diamond(100)-(2×1), with one H on each dimer atom, recoil ejection of H from the surface, outermost H atom with 1 H-C bond to the surface, recoil along the outward surface normal, 1.01 nm² cell, 0 K | r²SCAN | initial length of the H–C bond to the surface: 1.10 Å | Bader effective charge of the struck hydrogen atom before momentum transfer: -0.02 e